1. Mg2PCl (R3m), Te substituting for Cl, under +1.2% of biaxial strain in the (0001) plane (on the ordered crystal's own axes), 1 in 7: GGA-PBE substitution energy E_sub 1.18 eV